Computed values

scalar-relativistic LDA predicts that a single gas-phase pair of neutral Be and Ar atoms (lowest-energy state found, with respect to the isolated atoms) (remark: not checked against measurements) has an energy relative to the separated atoms at R = 1.3 Å of 7.845 eV, an energy relative to the separated atoms at R = 1.4 Å of 5.308 eV, an energy relative to the separated atoms at R = 1.5 Å of 3.700 eV, an energy relative to the separated atoms at R = 1.6 Å of 2.665 eV, an energy relative to the separated atoms at R = 1.8 Å of 1.504 eV and an energy relative to the separated atoms at R = 2 Å of 0.896 eV.
RPBE on r²SCAN+rVV10 geometries gives one iridium atom on free-standing monolayer 1H-MoTe2 with oxygen in place of one tellurium of the upper face (remark: the same calculation in r2SCAN+rVV10 missed its lab check; may not be converged) a relative energy of the permeation transition state (reference: isolated atom) of -2.60 eV and an energy relative to an adatom on the pristine sheet at the transition state for passing through of 0.12 eV.
r²SCAN+rVV10 gives the reaction OH* + EtSH → SEt* + H2O (surface group's replacement) on hydroxylated monoclinic HfO2(-111) surface with terminal and bridging OH densities of 2.3 and 2.3 nm⁻², respectively (surface cell area 1.31 nm²) a bond distance of the new Hf-S bond in the product state of 2.54 Å.
HSE06 on r²SCAN geometries gives 4H-SiC (P63mc) with As on 2.78% of the Si sites (1.3×10²¹ cm⁻³) (periodic array of neutral dopants, site beside 4 C (quasi-cubic), at the undoped r2SCAN lattice, site symmetry 3m, no spin-orbit coupling) (remark: not checked against measurements) a calculated band gap Eg of the undoped host of 3.137 eV.
ωB97M-V/SMD//B3LYP-D4 with no outer waters predicts that [Hf(C2H3O2)(OH)5]2- (solvent: water) (distorted pentagonal bipyramidal, singlet, ligand bound by 2 carboxyl O; ligand, in any protonation state: acetate) has an orbital energy of the HOMO of -9.858 eV, a lowest unoccupied MO energy (orbital may be spatially diffuse) of 0.929 eV, a solvation energy from a continuum solvent model of -907.5 kJ/mol and a dipole moment about the center of mass of 8.19 D.
r²SCAN+rVV10 predicts that HfO2 in the antipolar Pbca structure with a cation-site Si doping level of 6.25% (Hf30Si2O64 SQS supercell, one configuration, matched to the polar phase's (111) plane at -3% biaxial strain, own lowest-energy orientation) (remark: not checked against measurements; the monoclinic phase is strongly distorted) has an energy difference ΔE w.r.t. the monoclinic (m) film of 46.4 meV per formula unit.
r²SCAN+rVV10 on r²SCAN geometries predicts that an added copper atom in densified amorphous SiO2 (q = 0, ensemble mean over amorphous models, lowest-energy site in each) (remark: not checked against measurements; the glass is a bond-switching model) has a formation energy with μ_Cu = E(bulk Cu) of 3.20 eV and a solution energy relative to an isolated Cu atom of -0.93 eV.
rev-vdW-DF2 gives a 6-atom Mo cluster on fluorinated α-Al2O3(0001), with 15.3 bridging F per nm² (lowest form found, unreacted with the surface) (remark: the same calculation in r2SCAN+rVV10 missed its lab check) a binding energy per atom relative to isolated adatoms (positive = bound) of 3.48 eV, a formation energy per atom relative to the bulk metal of 3.14 eV, a cohesive energy per atom of the adsorbed cluster, including its bonding to the surface, vs. free atoms (positive = bound) of 3.62 eV, a ΔE of fission into supported clusters of size 4 and 2 of 5.17 eV and a ΔE of fission into supported clusters of size 3 and 3 of 6.91 eV.
rev-vdW-DF2//r²SCAN+rVV10 gives the reaction PH3(g) → PH2* + H* (dissociative adsorption) at two neighbouring atoms of a step's edge (bare C and bare C) on otherwise H-passivated 4H-SiC(0001) surface with bilayer-high steps (surface cell area 2.62 nm²) (remark: not checked against measurements) an adsorption energy before reaction (negative if bound) of -1.56 eV and an energy change on going from the separated reactants to the product of -3.55 eV.
optB88-vdW//r²SCAN+rVV10 gives the reaction HfCl4 → HfCl3* + Cl* at a full inhibitor layer of acetylacetone (enol) (bound by Hacac + OH* → C5H7O2* + H2O; 2.8 per nm²) on wz-CoO(0001) with 5.7 bridging OH nm⁻², as a model of the native oxide on cobalt (1.40 nm² surface unit cell) (remark: not checked against measurements; an unconfirmed saddle; this method nearly closes the oxide's gap) a TS energy relative to separated reactants of -2.47 eV and an increase in TS energy caused by the inhibitor, relative to the uninhibited surface, each at its best site of 0.09 eV.
DFT-HSE06 gives vanadium on Se's site in free-standing monolayer 2H-WSe2 (remark: may be a broken-symmetry spin state; such sites, shapes and spins missed their lab check) a total magnetic moment (spin only) in charge state +1 of 2 μ_B, a total magnetic moment (spin only) in charge state 0 of 1 μ_B and a total magnetic moment (spin only) in charge state -1 of 2 μ_B.
r²SCAN+rVV10 gives polar orthorhombic ZrO2 (space group 29) with a cation-site Ti fraction of 6.25% (biaxially strained (-2%) (111) film, single Zr30Ti2O64 SQS, coherent polarization reversal by exchange of the polar and nonpolar spacer layers) a volume per cation site (TS) of 33.34 Å³ and a calculated bandgap (at the transition state) of 3.43 eV.
r²SCAN with HSE06 band edges gives Zn at the Sr position in cubic strontium titanate (Pm-3m) (remark: the carriers may be the host's own; a charge may not be stable; the host's gap is unsure; the carriers probably lie mostly on the host's atoms) a (+2/0) thermodynamic transition level above the valence band edge of 0.67 eV and a (+2/0) thermodynamic transition level below the conduction band edge of 2.66 eV.
B2GP-PLYP-D3(BJ)//ωB97X-D3(BJ) predicts that the dissociative attachment process e + AsH(SiH3) → H⁻ + As(SiH3) in the gas phase (remark: not checked against measurements) has a reaction threshold energy from thermochemistry at 0 K of 2.33 eV.
DFT-PBEsol predicts that randomly distributed Al vacancies in Al3Lu (Pm-3m) (concentration 8% on the aluminum sublattice, 5.8 per 100 sites overall) has a typical Lu–Lu NN distance of 4.10 Å, a typical dNN(Lu→Al) of 2.92 Å and a typical Al–Al NN distance of 2.90 Å.
LAK on r²SCAN geometries predicts that an In atom (bonded to 5 O; 3.84 Å from the defect) at an O vacancy (charge +2; the missing O was bonded to 2 Ga and 1 Zn; nearest metals Zn at 1.7 Å, Ga at 2.6 Å, Ga at 2.8 Å, Ga at 3.6 Å and Ga at 3.7 Å) in amorphous InGaZnO4 of low density (5.24 g/cm³) (remark: such values missed their lab check, which had only other elements; a learned potential made the glass; includes a lasting rearrangement of the glass) has a quadrupole coupling constant C_Q of ¹¹⁵In of 267 MHz.
ωB97M-V//ωB97X-D3(BJ) predicts that the gas-phase ion-pair process e⁻ + Rh(PF3)4 → Rh(PF3)3⁺ + PF3⁻ + e⁻ (remark: not checked against measurements) has a reaction threshold energy from thermochemistry at 0 K of 8.89 eV.
HSE06 on r²SCAN+rVV10 geometries gives antipolar orthorhombic HfO2 (Pbca) with 12.5 cat.% Gd, 6.25 cat.% Ce and charge-compensating oxygen vacancies (3.12% of O sites) (zero pressure, one Hf26Gd4Ce2O62 SQS) (remark: not checked against measurements; the polar phase is strongly distorted; 4f levels left out) a highest occupied level relative to that of the polar Pca2_1 phase, aligned at the anions of -0.04 eV and a conduction-band offset relative to the polar Pca21 phase (anion-aligned) of 0.02 eV.
rev-vdW-DF2 gives HN(CH3)2(a) → N(CH3)2(a) + H(a) on CoAl(110)-Al/Co (remark: not checked against measurements) a reaction energy with each species adsorbed separately of -0.33 eV.
RPBE predicts that Fe at the Ti position in titanium nitride (remark: not checked against measurements) has an elastic dipole P, with Pij = P δij (positive for expansion of the host) of -0.3 eV.
LAK + Boltzmann transport with a constant relaxation time predicts that Pd3Bi2S2 (I2_13) (r2SCAN-optimized geometry) (remark: the same calculation in r2SCAN missed its lab check on Hall coefficients for a constant mean free path) has an ordinary Hall coefficient for ωcτ ≪ 1 at 295 K (RH < 0 for electrons) of 9.07 ×10⁻¹⁰ m³/C.
LAK on r²SCAN geometries predicts that an In atom (bonded to 4 O; 3.46 Å from the defect) at an O vacancy holding one H (charge +1; as H on metal; the missing O was bonded to 3 In; nearest metals In at 2.0 Å, In at 2.1 Å, In at 2.5 Å, Ga at 3.2 Å and In at 3.5 Å) in amorphous In-Ga oxide (In:Ga = 1:1) (remark: such values missed their lab check, which had only other elements; a learned potential made the glass) has a quadrupole coupling constant C_Q of ¹¹⁵In of 294 MHz.
r²SCAN+rVV10 predicts that the reaction Cu* + 2 Hacac(g) → Cu(acac)2(g) + H2(g) at the added Cu atom (originally bonded to 3 Cu) on Cu(111) with one atom added on the surface (surface unit cell of 1.37 nm²) (remark: not checked against measurements) has an overall reaction energy per atom removed of 0.07 eV.
optB88-vdW//r²SCAN+rVV10 predicts that the reaction Ru(tmm)(CO)3 → Ru(tmm)(CO)2* + CO (Ru(tmm)(CO)3 = tricarbonyl(trimethylenemethane)ruthenium) at a full inhibitor layer of benzotriazole (bound by benzotriazole + OH* → C6H4N3* + H2O; 2.1 per nm²) on amorphous SiO2 with 4.1 OH/nm² (1.45 nm² surface unit cell) (remark: not checked against measurements; one patch of a glass that a learned potential made; the slab has a lower form) has an E(adsorbed products) − E(separated reactants) of 0.73 eV and a reaction energy including product desorption, relative to the separated reactants of 1.03 eV.